* monoclinic HfO2, complex of Ba on the Hf site and Ba on the Hf site (Ba_Hf–Ba_Hf), charge -1, spin 1/2, about C1 symmetry, nucleus: Ba with 10 O at 2.32 to 3.31 Å, part of the defect, 2.45 Å from the atom with the most spin: PBEsol on HSE06 geometries (remark: this charge is never the stable one) Ba-137 NQCC -108 MHz, net spin within the atom's Voronoi cell 0.025 electrons
* m-ZrO2, Ba on the Zr site (Ba_Zr), charge -1, spin 1/2, about C1 symmetry, nucleus: Ba with 8 O at 2.39 to 3.28 Å, part of the defect, 4.45 Å from the atom with the most spin: r²SCAN on HSE06 geometries (remark: this charge is never the stable one) Ba-137 NQCC -116 MHz, net spin within the atom's Voronoi cell 0.024 electrons